{"formula": "low-density amorphous InGaZnO4 (5.53 g/cm³)", "case": "Zn atom (bonded to 4 O at 1.84 to 2.15 Å), pristine, quenched model 3", "xc": "LAK on r²SCAN geometries", "remark": "such values missed their lab check; a learned potential made the glass", "quadrupole coupling C_Q of ⁶⁷Zn [MHz]": -35.9}